Q: What does ωB97M-V/C-PCM//B3LYP-D4 give for the aqueous oxidation of the Ge-Si bond of GeH(GeH3)2-SiH3 (a cluster model of SiGe) by peracetic acid (3 further explicit waters, etchant at 1 mol/L, one-step oxidation) (remark: this method missed its lab check; ωB97M-V's barriers for Ge and SiGe are far above those from measured etch rates)?
A: The Gibbs free energy barrier at 25 °C (largest rise from the reactants or any preceding minimum) is 122.5 kJ mol⁻¹ and the log10(k_Eyring/s⁻¹) per bond at 25 °C with 1 mol/L etchant is -8.7.

Task: estimate the PBE0-D3(BJ) result for the gas-phase reaction Ti(NMe2)2(OH)2 → Ti(NMe2)2(OH) + OH (remark: not checked against measurements).
Answer: BDE at 298 K 453.5 kJ mol⁻¹ and reaction entropy change at 298 K, 1 bar 160 J/(mol K)

Q: What does ωB97X-D3(BJ) give for gaseous InClI2 (name: chlorodiiodoindium)?
A: The In–Cl distance is 2.300 Å, the distance between the central In atom and a coordinating I atom is 2.587 Å, the minimum Cl-In-I angle is 118 degrees, the widest angle at indium between In–Cl and In–I bonds is 119 degrees and the ∠I–In–I is 123 degrees.

Task: estimate the RPBE//rev-vdW-DF2 result for dissociation of adsorbed SiH3 into SiH2* and H* on Si-terminated t-MoSi2(112) (tetragonal) (remark: the saddle has no imaginary mode on a rigid slab).
Answer: transition-state energy relative to the adsorbed reactant 0.49 eV

Q: What does ωB97X-D3(BJ) give for gaseous As(NCO)3 (name: tris(isocyanato)arsine)?
A: The Hirshfeld charge on As is 0.54 e and the Hirshfeld charge on each isocyanato ligand is -0.18 e.

Q: What does ωB97M-V//r2SCAN+rVV10 give for the reaction HexSH → C6H13S* + H* (by S-H scission; HexSH = hexanethiol) on amorphous Al2O3 with 7.2 OH per nm² (1.11 nm² cell) (remark: r2SCAN+rVV10 missed its lab check on barriers; crowded by its periodic images; one patch of a glass that a learned potential made; the slab has a lower form)?
A: The activation barrier from the adsorbed state is 0.94 eV.

Task: estimate the PBEsol on rescaled r2SCAN geometries result for a suspended (110)-oriented film, 1.35 nm in thickness, of Rh in Fm-3m (10 ML thick) (remark: functionals differ widely on its moments).
Answer: g(EF), electronic density of states per atom at the Fermi level 1.41 states/(eV atom)

Task: estimate the LC-ωPBE-D3(BJ)/SMD//B3LYP-D4 result for the Zr–N bond-breaking step in wet etching of surface-oxidized zirconium nitride by aqueous HF with H3O⁺ (ZrF3-NHZr(OH)3 cluster) (microsolvated by 3 additional H2O, c(preassociated etchant) = 1 mol/L, entering ligand first adds to the metal center) (remark: this method missed its lab check; the change with temperature is unreliable; the metal has fewer neighbors than in many solids, so may react far more easily than its film; the metal may hold too few waters; ωB97M-V's barriers on metals are below measured ones; forms with a further bridge, which can be much lower, were left out).
Answer: log₁₀(k_TST/s⁻¹) per bond (80 °C, [preassociated etchant] = 1 M) 3.0

Task: estimate the PBEsol on HSE06 geometries result for a Ga vacancy with added H (charge 0; 2.8 Å into the amorphous InGaZnO4 from the interface; nearest its centre are H at 0.6 Å, O at 1.4 Å and O at 1.9 Å) in a stack of a-SiO2/a-InGaZnO4 stack (remark: atoms' shifts narrowly missed their lab check; one small model of the interface; includes a wider rearrangement of the stack).
Answer: defect-induced initial-state O 1s CLS of a single atom at 1.4 Å from the centre of the defect 0.46 eV, defect-induced initial-state O 1s CLS of a single atom at 1.9 Å from the centre of the defect -0.62 eV, defect-induced initial-state O 1s CLS of a single atom at 2.2 Å from the centre of the defect 2.17 eV, defect-induced initial-state O 1s CLS of a single atom at 2.3 Å from the centre of the defect 1.74 eV, defect-induced initial-state Zn 2p CLS of a single atom at 2.8 Å from the centre of the defect 0.22 eV and defect-induced initial-state In 3d CLS of a single atom at 2.9 Å from the centre of the defect 0.72 eV

Task: estimate the r2SCAN+rVV10 result for tricarbonyl(trimethylenemethane)ruthenium adsorbed on a full inhibitor layer of acetylacetone (enol) (bound by Hacac → C5H7O2* + ½ H2; 2.7 per nm²) on pristine W(110) (simulation cell cross-section 1.48 nm²).
Answer: shortest H···H distance between the molecule and an inhibitor 2.13 Å, precursor Ru height above the top non-hydrogen atom of the undisturbed layer 3.4 Å and adsorbate net charge from Bader analysis -0.01 e

Task: estimate the r2SCAN ΔSCF on r2SCAN+rVV10 geometries result for an I atom (bonded to Hf; I-Hf 2.82 Å; one of 2 alike) of intact adsorbed HfI4 on a-SiO2 with OH coverage of 4.1 nm⁻² (θ = 0.69 nm⁻²) (remark: not checked against measurements; one small patch, and a learned potential made the glass; the surface is metastable, as it has a lower form).
Answer: I 3d5/2 XPS chemical shift referenced to the I atom bonded to Hf in the free HfI4 molecule -2.10 eV, I 3d5/2 BE shift, initial-state part (reference: I bonded to Hf in gas-phase HfI4) -1.37 eV and screening term in ΔEB(I 3d5/2) relative to Hf-bound I in HfI4(g) -0.73 eV

Q: What does DFT-PBEsol give for a NaCl-type MgO–BeO superlattice with (110) orientation ((m, n) = (4, 2) cation planes, stress σ = 0, SG P21, apc ≤ bpc) (remark: the same calculation in r2SCAN+rVV10 missed its lab check)?
A: The a-axis soft-mode frequency is 181 1/cm, the frequency of the b-polarised soft phonon is 309 1/cm, the frequency of the soft mode polarized along c is 236 1/cm, the fraction of the a-axis ionic permittivity due to the soft mode is 0.30, the fractional soft-mode contribution to ε_ion along b is 0.10 and the soft-mode fraction of the ionic dielectric constant along c is 0.12.

Task: estimate the DD-PBE0 result for oxygen vacancy in amorphous mixed In–Zn oxide, metal ratio In:Zn = 1:5 (sample-averaged, Fermi level at the conduction band minimum (n-type limit), ½O2 reference) (remark: a learned potential made the glass; not checked against measurements).
Answer: site-minimum formation energy, charge +2 2.45 eV and site-minimum formation energy, charge 0 2.49 eV

Task: estimate the r2SCAN ΔSCF on HSE06+D3(BJ) geometries result for a W atom (bonded to 6 S at 2.39 to 2.40 Å; 3.1 Å into the monolayer WS2 from the interface) in a stack of amorphous HfO2 on monolayer WS2 (remark: atoms' shifts narrowly missed their lab check; one small model of the interface).
Answer: core-level W 4f binding-energy shift (relative to the mean line inside the monolayer WS2) 0.00 eV

Q: What does optB88-vdW on rev-vdW-DF2 geometries give for an ordered monolayer of the thiol C11H24S (R-SH → RS* + ½ H2, R = undecyl) on clean silver (111) surface (coverage 4.63 molecules nm⁻², 1 per surface cell) (remark: this kind of calculation missed its lab check; without the metal adatoms that real thiolates bind; such changes were mostly too negative; noisy by about 0.05 eV)?
A: The work function shift ΔΦ on coating is -0.62 eV.

Q: What does HSE06 on r2SCAN geometries give for an O atom (bonded to 2 In and 1 Zn; 3.19 Å from the defect) at interstitial H (charge -1; as a hydroxyl; nearest metals Zn at 2.6 Å, In at 2.7 Å, In at 2.7 Å, In at 2.8 Å and Zn at 3.0 Å) in amorphous In-Ga-Zn oxide (In:Ga:Zn = 2:1:2) (remark: such values missed their lab check; a learned potential made the glass; metals trap two of the electrons, and in HSE06 such forms are almost never as stable as charge +1; includes a lasting rearrangement of the glass; the sign means little, as η is near 1)?
A: The nuclear quadrupole coupling constant C_Q of ¹⁷O is -5.55 MHz.